First-principles data

Within r2SCAN+rVV10, InP(110) + 5.4 Cl/nm² (adsorbed on the bare surface) (in-plane supercell area: 1.47 nm2) (remark: a rebuilt layer, which a real surface needn't reach) is found to have a broken back-bond count per simulation cell of 8. N-covered Al(100) at a coverage of 9.4 N atoms/nm², starting from the clean surface (in-plane supercell area: 1.27 nm2) was studied in r2SCAN+rVV10 (remark: a rebuilt layer, which a real surface needn't reach), where its broken back-bond count per simulation cell equals 48. initially bare ZrN(100), after adsorbing 9.5 F per nm² (0.84 nm² cell) was studied in r2SCAN+rVV10 (remark: a rebuilt layer, which a real surface needn't reach; its electronic state is in doubt), where its broken back-bond count per simulation cell equals 5. Within r2SCAN+rVV10, NH$_{2}$/H-terminated GaN(10$\bar{1}$0) (NH$_{2}$ on every top Ga, H on every top N) with 4.1 NH$_{2}$ nm⁻² exchanged for Br (in-plane supercell area: 0.99 nm2) is found to have a broken back-bond count per simulation cell of 0.